crystal & system & method & remark & E$_m$,min for one proton hop to another O, q = +1 [eV] \\
\hline
hydrogen interstitial defect in amorphous In-Si-Zn oxide of metal composition In:Si:Zn = 3:1:2 & avg. over sites & hybrid DFT (HSE06) & a learned potential made the glass; not checked against measurements & 0.70 \\